Computed values

* CsAgSe [#63]: HSE06 hybrid DFT electron band mass 0.45 m₀